{"formula": "an α-In2Se3-type monolayer of In2Se2Te (Se-In-Te-In-Se from the bottom)", "case": "relaxed from a polar start, fourfold metal below and sixfold above", "xc": "GGA-PBEsol", "remark": "not checked against measurements; rough, as the gap is nearly or fully closed; another form is lower than the polar one", "E_VBM − E_vac (top side) [eV]": -5.569, "E_CBM − E_vac (top side) [eV]": -5.569}
{"formula": "GaN (gallium(III) nitride)", "case": "Fe_Ga–As_N complex, charge -1, spin 2, about C1 symmetry, nucleus: Fe with 3 N at 1.98 to 2.08 Å and 1 As at 2.31 Å, part of the defect and with the most spin", "xc": "PBEsol on HSE06 geometries", "remark": "transition-metal guests' couplings missed their lab check; the orbital term is left out, and may be large", "⁵⁷Fe isotropic HFC constant [MHz]": -8.17, "iron-57 axial hyperfine constant (A∥ − A_iso)/2 [MHz]": 4.88}
{"formula": "a shorted capacitor of polar (Pca21) HfO2 (111) between Ru(0001) electrodes", "case": "6 cation planes thick, hcp Ru strained to fit the film, abrupt single-domain model, polarization counted from cubic fluorite, with 1/2 O removed and 1/2 N added for each outermost cation at its top interface, at the top electrode", "xc": "r2SCAN+rVV10", "remark": "this method missed its lab check; includes any change in the interface's bonding", "Δφ_Bn on switching P from pointing toward the electrode to pointing away from it [eV]": 0.10, "effective screening length λ_eff [angstrom]": 0.014}
{"formula": "4H-SiC", "sg": "P63mc", "case": "C on Si's site next to Sc on Si's site, 4H polytype, charge 0, spin 1/2, on the hexagonal site of Si and the quasi-cubic site of Si, about Cs symmetry, nucleus: C with 3 Si at 1.86 to 1.87 Å, with the most spin", "xc": "r2SCAN on HSE06 geometries", "remark": "in a test radical the isotropic part was over 25% off the all-electron value", "carbon-13 contact hyperfine coupling [MHz]": 141, "b(¹³C) (where A∥ = a + 2b) [MHz]": 61.6}
{"formula": "clean amorphous Al2O3 surface", "case": "Al atom (bonded to 3 Cl, and to 2 O of the surface) of intact adsorbed AlCl3, adsorbed at a surface density of 0.90 × 10¹⁴ per cm²", "xc": "r2SCAN ΔSCF on r2SCAN+rVV10 geometries", "remark": "not checked against measurements; one small patch, and a learned potential made the glass; partly dissociated, with a bond stretched by over 18%; a bond of the surface opens", "Al 2p3/2 CLS relative to Al coordinated to 3 Cl in an isolated AlCl3 molecule [eV]": -1.47, "ΔBE_initial(Al 2p3/2) vs. Al bonded to 3 Cl in AlCl3(g) [eV]": -0.50, "Al 2p3/2 core-level shift minus its initial-state part, relative to Al bonded to 3 Cl in gas-phase AlCl3 [eV]": -0.97}
{"formula": "polar orthorhombic hafnium dioxide", "sg": "Pca2_1", "case": "Zr_Hf–N_O complex, charge 0, spin 1/2, on the O site with 3 Hf at a mean 2.10 Å, about C1 symmetry, nucleus: O with 4 Hf at 2.13 to 2.24 Å, 2.78 Å from the atom with the most spin", "xc": "HSE", "remark": "the electron may be partly the host's own", "smallest-magnitude principal value of the ¹⁷O hyperfine tensor [MHz]": -6.42, "intermediate-magnitude principal value of the ¹⁷O hyperfine tensor [MHz]": -6.49, "¹⁷O HFC principal value A_ii (greatest in magnitude) [MHz]": -18.9, "core contribution to the ¹⁷O Fermi contact term [MHz]": 3.10}
{"formula": "monoclinic zirconium oxide", "sg": "P2_1/c", "case": "Y_Zr–Al_Zr complex, charge -1, spin 1/2, about C1 symmetry, nucleus: Zr with 7 O at 2.08 to 2.22 Å, 3.2 Å from the atom with the most spin", "xc": "PBEsol on HSE06 geometries", "remark": "this charge is never the stable one; the isotropic part is numerically unsure by about 3 MHz; the isotropic part lacks core polarization", "isotropic hyperfine parameter a for zirconium-91 [MHz]": 4.69}
{"formula": "rutile stannic oxide", "case": "Pt_Sn defect, charge +1, spin 1/2, about D2h symmetry, nucleus: Sn with 6 O at 2.05 to 2.16 Å, 3.73 Å from the atom with the most spin, mean of 4 alike", "xc": "DD-PBE0 on HSE06 geometries", "site spin magnetisation (Voronoi-cell integration) [electrons]": -0.002}
{"formula": "NH2 adsorbed on Ir(111) precovered with 6.8 CN per nm²", "case": "1.03 nm² cell", "xc": "rev-vdW-DF2", "remark": "this method missed its lab check on clean surfaces; the search may have missed a lower arrangement of the layer", "formation energy referenced to gas-phase NH3 and H2 [eV]": -0.50, "E_ads − E_ads(clean surface), positive if weaker [eV]": 0.00}
{"formula": "gaseous GaH2F", "case": "name: fluorodihydridogallium", "xc": "binary-encounter-Bethe (BEB) theory on G0W0 levels//ωB97X-D3(BJ)", "remark": "not checked against measurements", "total cross section for ionization by electron impact at 100 eV [Å²]": 4.94, "total cross section for ionization by electron impact at 200 eV [Å²]": 4.41, "total cross section for ionization by electron impact at 500 eV [Å²]": 2.96, "total cross section for ionization by electron impact at 1000 eV [Å²]": 1.93}
{"formula": "Hf(NH2)I4* → Hf(NH2)I3* + I* on Hf/N-terminated HfN(100)", "xc": "harmonic transition-state theory on rev-vdW-DF2", "remark": "this method missed its lab check on barriers", "lg(k_fwd/s⁻¹) at 200 °C": 9.5, "lg(k_fwd/s⁻¹) at 300 °C": 10.1, "lg(k_fwd/s⁻¹) at 400 °C": 10.4, "log10 of the reverse reaction rate per site in s⁻¹ at unit coverages and 300 °C": 2.2}
{"formula": "polar orthorhombic (Pca21) HfO2 with Ba on 3.12% of the cation sites and W on 3.12% of the cation sites", "case": "stress-free, one quasi-random Hf30BaWO64 cell, single domain, axis 1 the long one and 3 along the polarization as counted from fluorite", "xc": "GGA-PBEsol", "remark": "not checked against measurements", "e33 [C/m2]": -1.56, "e31 [C/m2]": -2.25, "e32 [C/m2]": -1.48, "e15 [C/m2]": -0.27, "e24 [C/m2]": 0.73}
{"formula": "β-Si3N4(0001) with NH2 and NH coverages of 6.0 and 6.0 nm⁻²", "case": "etch step (*N)SiF3 + FNO(g) → *N(NO) + SiF4(g) (FNO breaking the last Si-N back bond; once the site has reacted with 2 HF), 1.50 nm² surface cell", "xc": "rev-vdW-DF2//r2SCAN+rVV10", "remark": "r2SCAN+rVV10 missed its lab check on barriers; a lower path may exist", "activation energy from the adsorbed state [eV]": 0.51, "transition state energy E_TS referenced to the free reactants [eV]": -0.06, "backward barrier from a reaction intermediate [eV]": 1.45}
{"formula": "solid Mg(C2H12B2N)2(dme) (C2H12B2N has SMILES [BH3-][N+]([BH3-])(C)C)", "case": "crystalline molecular solid, C2/c symmetry, primitive-cell Z = 4", "xc": "r2SCAN+rVV10//rev-vdW-DF2", "remark": "the same calculation in rev-vdW-DF2 missed its lab check on differences between like compounds", "E_sub (no ZPE or thermal corrections) [kJ mol⁻¹]": 126.0, "molar sublimation enthalpy Δ_subH_m(298 K) [kJ mol⁻¹]": 122.7}
{"formula": "gas-phase dissociative ionization e⁻ + TiCl3(dmae) → TiCl2(dmae) + Cl⁺ + 2 e⁻", "case": "dmae: 2-dimethylaminoethoxo", "xc": "ωB97M-V//ωB97X-D3(BJ)", "remark": "not checked against measurements", "0 K thermochemical limit for the reaction [eV]": 16.28}
{"formula": "amorphous In-Zn oxide (In:Zn = 1:2)", "case": "O atom (bonded to 2 In and 2 Zn; 2.15 Å from the defect) at an O vacancy (charge +2; the missing O was bonded to 1 In and 3 Zn; nearest metals Zn at 2.0 Å, Zn at 2.1 Å, Zn at 2.5 Å, In at 2.8 Å and In at 2.9 Å)", "xc": "r²SCAN", "remark": "not checked against measurements; a learned potential made the glass; includes a lasting rearrangement of the glass; without the cell's charged background, about 0.2 eV higher per unit of positive charge; with the core hole its sign may differ", "O 1s binding energy shift without final-state effects, relative to the O average in the defect-free film [eV]": 0.78, "initial-state ΔBE(O 1s) vs. the same atom without the defect [eV]": 0.51}
{"formula": "gaseous Ga(CF3)", "case": "name: (trifluoromethyl)gallium", "xc": "G0W0@ωB97X-D3(BJ)//ωB97X-D3(BJ)", "electron binding energy of occupied level 1, numbered downward from the highest with degenerate levels taken together [eV]": 9.2}
{"formula": "HF-induced Si–Si bond scission in the silicon model cluster Si(SiH3)(OH)2–SiH3 in the aqueous phase", "case": "2 additional explicit H₂O, etchant at 1 mol L⁻¹, associative reaction path", "xc": "ωB97M-V/C-PCM//B3LYP-D4", "remark": "this method missed its lab check", "Gibbs free energy of the reactant complex relative to the separated reactants at 25 °C [kJ mol⁻¹]": 21.2, "ΔG_TS1 vs. isolated reactants (Si–F bond making plus 2 H transfers, T = 25 °C) [kJ mol⁻¹]": 70.3, "free energy of the adduct intermediate relative to the isolated reactants at 25 °C [kJ mol⁻¹]": 63.6, "G(TS2) − G(separated reactants) for Si–Si breaking with 2 H transfers at 25 °C [kJ mol⁻¹]": 92.1, "Gibbs free energy of the product complex relative to the separated reactants at 25 °C [kJ mol⁻¹]": -116.2}
{"formula": "InP (indium(III) phosphide)", "case": "V_In–O_P complex, charge -1, spin 1/2, about Cs symmetry, nucleus: P with 4 In at 2.56 to 2.58 Å, 4.06 Å from the atom with the most spin, mean of 2 alike", "xc": "DD-PBE0 on HSE06 geometries", "site spin magnetisation (Voronoi-cell integration) [electrons]": 0.044}
{"formula": "inward H diffusion at the tetragonal MoSi2(110) surface with Mo/Si termination", "case": "9.3 H atoms per nm² adsorbed (5 per cell), weakest-bound atom only, from the most stable surface site to the most stable site no deeper than 2.15 Å, remaining H left on the surface, over-the-barrier only", "xc": "RPBE + harmonic transition-state theory on rescaled rev-vdW-DF2 geometries and vibrations", "remark": "not checked against measurements; metastable, as a structure with two adatoms bonded lies lower", "log₁₀(k/s⁻¹) at 200 °C": -0.9, "log₁₀(k/s⁻¹) at 300 °C": 1.6, "log₁₀(k/s⁻¹) at 400 °C": 3.3}
{"formula": "quartz (silicon dioxide)", "sg": "P3_221", "case": "Na_i–S_O complex, charge 0, spin 1/2, about C1 symmetry, nucleus: Na with 5 O at 2.17 to 2.59 Å and 1 S at 2.69 Å, part of the defect, 2.85 Å from the atom with the most spin", "xc": "DD-PBE0 on HSE06 geometries", "remark": "the isotropic part lacks core polarization", "a_iso(²³Na) [MHz]": 3.22, "²³Na axial hyperfine parameter b (with A∥ = a + 2b) [MHz]": 0.38}
{"formula": "non-crystalline In-Zn oxide of metal composition In:Zn = 1:3", "case": "Zn atom (bonded to 4 O; 2.50 Å from the defect) at an O vacancy (charge +2; the missing O was bonded to 2 In and 2 Zn; nearest metals Zn at 2.1 Å, Zn at 2.5 Å, In at 2.5 Å, Zn at 2.9 Å and In at 2.9 Å)", "xc": "HSE06 on r2SCAN geometries", "remark": "such values missed their lab check; a learned potential made the glass; includes a lasting rearrangement of the glass", "zinc-67 quadrupolar coupling C_Q [MHz]": 38.1}
{"formula": "(2×1)-reconstructed Si(100) surface with each dimer atom capped by one Br", "case": "C atom (in CH3; bonded to 3 H, and to Si of the surface) of reacted GaMe3 (split into C2H6BrGa (with Br from the slab, with no bond to the surface) and CH3 (on Si)), adsorbed at a surface density of 0.85 × 10¹⁴ per cm²", "xc": "r2SCAN ΔSCF on r2SCAN+rVV10 geometries", "remark": "its lab check passed, but had no case like this; other products may be lower", "BE(C 1s) relative to E_vac of the surface prior to adsorption (single-line experimental calibration) [eV]": 288.97}
{"formula": "the gas-phase ligand exchange Ta(N(CH3)2)5 + Si2H6 → TaH(N(CH3)2)4 + CH3N(CH3)SiH2SiH3", "xc": "r2SCAN-D4//ωB97X-D3(BJ)", "remark": "not checked against measurements", "enthalpy of reaction at 298 K [kJ mol⁻¹]": 29.2}